Simulation summary

compound	symmetry	system	method	result
trigonal ScCa₂S₃	P3̄m1	-	r²SCAN, for the best-conducting or the mean polarisation	photon energy at which the imaginary part of the interband dielectric function reaches 1 (highest-conductivity polarization or polarization average) 1.00 eV; lowest plasmon energy ħω_p (highest-conductivity or averaged polarization) 1.73 eV
Cs5Ag2Cl4	I4/mmm	-	r²SCAN, for the best-conducting or the mean polarisation	photon energy at which the imaginary part of the interband dielectric function reaches 1 (highest-conductivity polarization or polarization average) 0.98 eV; lowest plasmon energy ħω_p (highest-conductivity or averaged polarization) 2.03 eV
trigonal Pd₂LiH	P3̄m1	wavelength: 633, thickness: 10	r²SCAN, for the best-conducting or the mean polarisation	photon energy at which the imaginary part of the interband dielectric function reaches 1 (highest-conductivity polarization or polarization average) 0.37 eV
InTe	F-43m	-	r²SCAN+rVV10, for the best-conducting or the mean polarisation	photon energy at which the imaginary part of the interband dielectric function reaches 1 (highest-conductivity polarization or polarization average) 0.69 eV; lowest plasmon energy ħω_p (highest-conductivity or averaged polarization) 1.04 eV
CaAlSi3	P3m1	wavelength: 200, thickness: 10	r²SCAN, for the best-conducting or the mean polarisation	photon energy at which the imaginary part of the interband dielectric function reaches 1 (highest-conductivity polarization or polarization average) 0.53 eV
tetragonal yttrium dicarbide	I4/mmm	-	r²SCAN+rVV10, for the best-conducting or the mean polarisation	photon energy at which the imaginary part of the interband dielectric function reaches 1 (highest-conductivity polarization or polarization average) 4.03 eV; lowest plasmon energy ħω_p (highest-conductivity or averaged polarization) 3.38 eV
monoclinic TaTiS₄	P2/m	-	r²SCAN, for the best-conducting or the mean polarisation	photon energy at which the imaginary part of the interband dielectric function reaches 1 (highest-conductivity polarization or polarization average) 0.55 eV
rhombohedral Sc₂PCl₂	R3̄m	-	r²SCAN+rVV10, for the best-conducting or the mean polarisation	photon energy at which the imaginary part of the interband dielectric function reaches 1 (highest-conductivity polarization or polarization average) 1.68 eV; lowest plasmon energy ħω_p (highest-conductivity or averaged polarization) 1.52 eV